crystal	symmetry	system	theory	remark	result
amorphous In-Ga-Zn-O (In:Ga:Zn = 2:1:2)	-	nearest metal to an H on metal at interstitial H (charge -1)	HSE06 on r2SCAN geometries	such values missed their lab check; a learned potential made the glass; some sites include a lasting rearrangement of the glass; most sites probably have a lower form	⁶⁷Zn nuclear quadrupole coupling constant C_Q (mean absolute value, 16 sites with Zn in that position) 20.2 MHz; minimum absolute nuclear quadrupole coupling constant C_Q of zinc-67 among 16 sites where that atom is zinc 5.5 MHz; 16-site maximum of the magnitude of C_Q = eQV_zz/h for Zn-67 where the atom in question is Zn 39.5 MHz; ⁶⁷Zn NQCC (C_Q) magnitude scatter (1σ, N = 16 Zn sites) 8.7 MHz; average absolute quadrupolar coupling constant C_Q of Zn-67, 12 sites bonded to 3 O and 1 H 18.7 MHz; average absolute quadrupolar coupling constant C_Q of Zn-67, 4 sites bonded to 4 O and 1 H 24.5 MHz
single-layer WSe2	-	one impact of a neutral 25 eV Kr atom, normal incidence, impact line 0.51 Å from a top Se atom and 1.48 Å from a W atom 1.7 Å below the top, slab at 0 K	r2SCAN molecular dynamics	one trajectory, not a mean	maximum depth d_max of Kr below the topmost host atom (negative above it) -1.13 Å; shortest distance reached between the projectile and any selenium atom 1.80 Å; shortest distance reached between the projectile and any tungsten atom 3.07 Å; largest recoil energy imparted to any one selenium atom of the target 10.92 eV; largest recoil energy imparted to any one tungsten atom of the target 6.04 eV
bare (111)-oriented silver surface	-	ordered monolayer of the phosphonic acid C6H7O3P (R-PO(OH)2 → RPO3H* + ½ H2, R = phenyl), surface density 3.97 molecules per nm², 2 in each cell	optB88-vdW on rev-vdW-DF2 geometries	not checked against measurements; noisy by about 0.05 eV	bare-substrate work function 4.81 eV
MoCl5 adsorbed on bare θ-TaN(0001), ending in Ta	-	coverage 1.12 per nm², reacted: split into MoCl2 (on Ta) and 3 × Cl (on Ta), 3 Mo-Cl bonds opened	r2SCAN+rVV10	the surface is metastable, as it has a lower form	closest bonding distance of adsorbate Mo to surface Ta 2.54 Å; closest bonding distance of adsorbate Cl to surface Ta 2.45 Å
the reaction Al(N(CH3)2)3Cl* → Al(N(CH3)2)2Cl* + N(CH3)2* on Al/Ru-terminated RuAl(110)	-	-	RPBE//rev-vdW-DF2	this method puts whole depositions too far uphill	ΔEr (each adsorbed species calculated separately) -0.72 eV
ordered Hf0.5Zr0.5O2	Cmmm	La(Hf), dopant-favourable growth limit, (Δμ_La, Δμ_Hf) = (-8.08, -9.21) eV with respect to the elements	r2SCAN with HSE06 band edges	the host itself is unstable; the chemical potentials are unsure; not checked against measurements	formation energy (charge +1, Fermi level at VBM) 2.57 eV
transfer of one hydrogen atom from (CH3)2NNH2* to the surface, leaving CH3N(CH2)NH2*, on Mo(110) initially covered with 2.3 Cp rings/nm²	-	lateral cell area: 1.75 nm²	harmonic transition-state theory on rev-vdW-DF2	this method missed its lab check on clean surfaces' barriers; any barrier to entering the layer is left out; may be too fast, as any rise to the separated fragments isn't counted	decadic logarithm of the reactive sticking coefficient at 300 °C in the absence of blocking by the layer 0.0
rutile SnO2	P42/mnm	Ga on Sn's site next to Nb on Sn's site, in its lowest form at each charge	DD-r2SCAN	the supercell may bias an open shell's anisotropy; not checked against measurements	P_min (q = +1, EF at VBM), lowest principal value of the elastic dipole tensor Pij (P > 0 for expansion) -14.6 eV; intermediate principal component of the defect elastic dipole in charge state +1, Fermi energy at the valence-band maximum, positive for a defect that expands the host -9.7 eV; largest principal value of the elastic dipole tensor in charge state +1 with the Fermi level at the VBM (positive for lattice expansion) 2.3 eV